PdPtTeSe3(010) surface (Pc, no. 7) (thickness t = 18.0 Å) was studied in DFT (r2SCAN), where its density of states within about 0.2 eV of the Fermi level equals 0.372 states/eV per atom.
Pt2YLa(010) surface (Amm2, no. 38) (thickness t = 7.6 Å) was studied in hybrid DFT (HSE06), where its density of states within about 0.2 eV of the Fermi level equals 0.575 states/eV per atom.
GaCoZr2(010) surface (P2_1/m, no. 11) (thickness t = 3.7 Å) was studied in DFT (r2SCAN), where its density of states within about 0.2 eV of the Fermi level equals 0.842 states/eV per atom.
Ni3Ge4(001) surface (C2/m, no. 12) (thickness t = 14.0 Å) was studied in DFT (r2SCAN), where its density of states within about 0.2 eV of the Fermi level equals 0.515 states/eV per atom.
Within hybrid DFT (HSE06), the (010) surface of ZnAl3 (C2/m) (4.2 Å film) is found to have a density of states within about 0.2 eV of the Fermi level of 0.313 states/eV per atom.
CuAuSr2(010) surface (P2_1/m, no. 11) (thickness t = 6.7 Å) was studied in r2SCAN+SOC, where its density of states within about 0.2 eV of the Fermi level equals 0.502 states/eV per atom.
Within HSE12s, RuTi3(010) surface (Cmcm, no. 63) (thickness t = 13.3 Å) is found to have a density of states within about 0.2 eV of the Fermi level of 0.679 states/eV per atom.
Within MGGAC, the (010) surface of VHf3NbC5 (Imm2) (9.0 Å film) is found to have a density of states within about 0.2 eV of the Fermi level of 0.195 states/eV per atom.
Within DFT (r2SCAN), Zn2LaBaSi2(11-20) surface (P-3m1, no. 164) (thickness t = 6.4 Å) (remark: doubtful) is found to have a density of states within about 0.2 eV of the Fermi level of 0.517 states/eV per atom.
Within AM05, LaCaO4(010) surface (Cm, no. 8) (thickness t = 4.0 Å) is found to have a density of states within about 0.2 eV of the Fermi level of 1.050 states/eV per atom.
InNiRhMg(110) surface (F-43m, no. 216) (thickness t = 6.6 Å) was studied in DFT-LDA, where its density of states within about 0.2 eV of the Fermi level equals 0.445 states/eV per atom.
A (010) film of Sr3Al2Ge2 (about 7 Å thick, with Ga for the outermost Al) was studied in DFT (PBEsol), where its density of states within about 0.2 eV of the Fermi level equals 0.620 states/eV per atom.
A slab cut parallel to the (001) plane of NbZr4C4 (slab thickness of about 9 Å, indexed in the ordered cell, C atoms nearest the surface replaced with Ge) was studied in optB88-vdW, where its density of states within about 0.2 eV of the Fermi level equals 0.657 states/eV per atom.
η-Sn4Au(001) surface (Ccce, no. 68) (thickness t = 13.0 Å) was studied in optB88-vdW (remark: doubtful), where its density of states within about 0.2 eV of the Fermi level equals 0.455 states/eV per atom.
Within MS1, Y2Ni3 (Cmce) is found to have a density of states within about 0.2 eV of the Fermi level of 0.664 states/eV per atom.
Within HSE12s, Bi4Rh(110) surface (P4/nbm, no. 125) (thickness t = 6.6 Å) is found to have a density of states within about 0.2 eV of the Fermi level of 0.320 states/eV per atom.